We ran r²SCAN on the (11-20) surface of Ga5N2P2As (R3m) (3.6 Å film) and found that its electron affinity is 3.36 eV.
When the Si2N2O (010) surface (Cmc21, no. 36) (5.5 Å thick film) is calculated with PBEsol+D3, the electron affinity is 3.85 eV.
We ran r²SCAN on the (100) surface of HgGeSe2 (Pmn21) (7.8 Å film) and found that its electron affinity is 5.06 eV.
When the GaVC2 (11-20) surface (R3m, no. 160) (6.5 Å thick film) is calculated with LDA, the electron affinity is 4.16 eV.
When the (110) surface of SiCO4 (C2221) (13.5 Å film) is calculated with PBE+D3, the electron affinity is 5.54 eV.
We ran GGA-PBEsol on the CdZn4Se3Te2 (11-20) surface (R3m, no. 160) (8.3 Å thick film) and found that its electron affinity is 3.81 eV.
When the CdHgS2 (11-20) surface (R3m, no. 160) (8.3 Å thick film) is calculated with HSE06@PBE, the electron affinity is 4.39 eV.
We ran r2SCAN+D3(BJ) on a nanosheet of HfPtS2Se2 (Pm, no. 6) (1L) (remark: doubtful) and found that its electron affinity is 4.87 eV.